[r2SCAN] Ti5WC6 (C2/m): ε2^inter(0.5 eV) = 34, ε2^inter(0.75 eV) = 17, ε2^inter(1 eV) = 11, ε2^inter(1.25 eV) = 9.6, ε2^inter(1.5 eV) = 9.5, ε2^inter(2 eV) = 11
[r2SCAN] MgAu8 (I4/mmm, No. 139): ε2^inter(0.5 eV) = 93, ε2^inter(0.75 eV) = 26, ε2^inter(1 eV) = 13, ε2^inter(1.25 eV) = 8.2, ε2^inter(1.5 eV) = 5.4, ε2^inter(2 eV) = 3.1
[r2SCAN+rVV10] Sr4S3 (R-3m, No. 166): ε2^inter(3 eV) = 0.30, ε2^inter(5 eV) = 4.0
[r2SCAN] In7Bi (I4/mmm): ε2^inter(3 eV) = 6.5, ε2^inter(5 eV) = 1.4